Calculated properties

pristine NiAl(110), P atom (bonded to 2 Ni and 2 Al of the surface) of reacted PCl3 (split into P (on Al and Ni) and 3 × Cl (on Al and Ni)), adsorbed at an areal density of 1.08/nm² by PBEsol ΔSCF on r2SCAN+rVV10 geometries (remark: its lab check passed, but had no case like this; other products may be lower) => BE(P 2p3/2) relative to the Fermi edge with single-line experimental calibration 128.13 eV
intermediate in the aqueous cleavage of the Si-N bond of Si(OH)3-NH2 (a cluster model of silicon nitride) by H2SO4, 3 further explicit waters, etchant at 1 mol/L, its parts already together, associative path; at this point: adduct by B3LYP-D4/C-PCM => length of the Si–N bond to the leaving group 1.938 angstrom
α-quartz silica (space group P3_221, #154), Al-N pair (Al_Si–N_O), charge +1, spin 1/2, about C1 symmetry, nucleus: Si with 4 O at 1.59 to 1.65 Å, 4.19 Å from the atom with the most spin by hybrid DFT (HSE06) => atomic spin population (Voronoi partitioning) 0.001 electrons, integrated s spin density inside the atomic PAW sphere 0.001 electrons, p-projected spin magnetization within the atom's PAW sphere 0.001 electrons
antiparallel WSe2/MoSe2 van der Waals bilayer with stacking sequence AbA/CbC (bottom layer first), stacking notation starts at the bottom, capitals mark anions, common in-plane lattice imposed on the layers by optB86b-vdW (remark: not checked against measurements; sensitive to the choice of valence shells) => E − E(AbA BaB) 23.71 meV per unit cell, vdW gap d_vdW (atomic plane to atomic plane) 3.287 angstrom
interstitial H in amorphous In-Ga-Zn oxide (In:Ga:Zn = 1:3:2), charge +1, as a hydroxyl whose O is bonded to In at 2.09 Å, In at 2.16 Å, with the next O 1.76 Å from H by DFT (r2SCAN) (remark: a learned potential made the glass; this method's wavenumbers just missed their lab check) => ν_O-H (harmonic) 3292 cm-1, d_O-H 0.986 angstrom, Bader charge of the hydrogen atom 0.60 e
F_O in a-InGaZnO4, mean over 7 sites with 1 In + 1 Ga + 1 Zn around the defect's anion, Fermi level at the conduction band minimum, against ½F2 and ½O2 by hybrid DFT (HSE06) (remark: a learned potential made the glass; not checked against measurements; some sites trap no further electrons; some of its traps are shallow in r2SCAN, and may ionise in a larger cell) => charged-state formation energy (q = -1) 0.93 eV
polar o-ZrO2 with 3.12% of the cations replaced by Sr and 1.56% of the O sites left vacant as compensation, uniform switching through the tetragonal structure, (111) film, ε_biax = -1%, one quasirandom Zr31SrO63 cell by DFT (PBEsol) (remark: not checked against measurements) => transition-state energy for polarization switching, relative to the initial polar state 41.2 meV per formula unit, E_reversed − E_initial (dopants fixed in place) 27.8 meV per formula unit, spontaneous polarisation along c, taken as half the switched charge 50.9 μC/cm²
silicon, Au-F pair (Au_Si–F_i), total magnetic moment 0 μB for q = +2 and 1 μB for q = +1 by HISS (remark: it has rearranged away from the named sites; such values missed their lab check) => spectral width of the emission at T = 0 K (e⁻ capture, initial q = +2) 0.09 eV
an adlayer of NH3 on Mo(110), 1.12 nm² cell by RPBE//rev-vdW-DF2 => mean adsorption energy per adsorbate at 0.9 per nm² (negative values mean binding) -0.67 eV, mean adsorption energy per adsorbate at 3.6 per nm² (negative values mean binding) -0.51 eV, mean adsorption energy per adsorbate at 5.3 per nm² (negative values mean binding) -0.34 eV, mean adsorption energy per adsorbate at 7.1 per nm² (negative values mean binding) -0.19 eV
3.12 cat.% La + 3.12 cat.% Sc co-doped tetragonal Hf0.5Zr0.5O2 (P42/nmc) with compensating O vacancies on 1.56% of O sites, relaxed lattice parameters and positions (zero stress), one Hf15Zr15LaScO63 SQS, no configurational averaging by r2SCAN+rVV10 (remark: this method missed its lab check; the tetragonal cell is distorted, and is tetragonal only on average) => energy relative to the polar orthorhombic Pca2_1 phase 26.0 meV per formula unit
aqueous [Cr(C6H4O2)(H2O)4]⁺, octahedral, quartet, ligand bound by 2 phenolic O; ligand, in any protonation state: catecholate by ωB97M-V/SMD//B3LYP-D4 with 12 explicit outer waters => combined IAO charge of all outer-sphere H2O molecules 0.39 e
pristine TiN(100), reaction MoOF4 → MoOF3* + F* at a full inhibitor layer of acetic acid (bound by AcOH → C2H3O2* + ½ H2; 5.6 per nm²), slab cell with a surface area of 1.78 nm² by optB88-vdW//r2SCAN+rVV10 (remark: not checked against measurements; from a constrained structure, not a true saddle; its electronic state is in doubt; the adsorbed precursor is ionized, so this holds only at about one per cell; the inhibitors move aside, over an unknown barrier) => activation barrier from the adsorbed state 1.08 eV